Computed values

AsI₅Sr₄ [P2/m, No. 10], (001) face
functional: HSE06, as a correction to r2SCAN+rVV10
HSE06 E_vac − E_VBM at the most stable surface: 5.71 eV
EA (HSE06): 3.32 eV

Hg₄N₆Zr₉ [R3̄m, No. 166]
functional: r²SCAN
computed bandgap energy: 0.00 eV

NaO₆SbSr₃ [R3̄c, No. 167], (112̄0) face
functional: r²SCAN
surface energy per unit area: 1.02 J m-2

silver antimonate [C2/m, No. 12], (001) face
functional: r²SCAN
ionization energy: 5.52 eV

Cs3Li2Te2 [I4/mmm]
functional: r2SCAN+rVV10
magnetic moment: 0.11 μB per atom

B₃₀BiHgSc₅Zr₁₁ [P3m1, No. 156]
functional: r2SCAN, for its lowest face
specific surface energy: 0.32 J m-2
workfunction ϕ: 4.34 eV

Y5Ge3C [P63/mcm], (0001) surface, another cut
functional: GGA-PBEsol
surface energy per unit area: 1.24 J m-2

Ni₆SbSn [Pmmn, No. 59], (001) face, slab: large
functional: RPBE
ΔE_H (RPBE): -0.41 eV
ΔE_Cl (RPBE): -0.48 eV
hydrogen adsorption energy minus chlorine adsorption energy calculated with the RPBE functional: 0.08 eV

Al₇Cu₁₆Ga₈LaTe₃₂ [P1, No. 1], spin polarization neglected
functional: HSEsol
ΔHf: -0.47 eV/atom

SrY9Ga2S8 [P2/m]
functional: GGA-PBEsol
ΔHf: -1.84 eV/atom

Ca6Zn2As2Se5 [R-3m], neutral Se vacancy, Se-rich
functional: r2SCAN+rVV10
defect formation energy: 5.18 eV

CuN₂S₂Zr₂ [P2/m, No. 10]
functional: r²SCAN
atomic volume: 15.5 Å³/atom